Simulation summary

Tl2CdGeTe4 in I-42m, (110) surface by the study of adsorption in HSE06+D4 (starting from r²SCAN+rVV10's structures) → energy of adsorption of CO from the D4-corrected HSE06 hybrid functional -0.25 eV
(010) monoclinic In2Ga3P3S3 surface in Cm, slab: large by the study of adsorption in HSE06+D4 (starting from r²SCAN's structures) → energy of adsorption of CO from the D4-corrected HSE06 hybrid functional -0.40 eV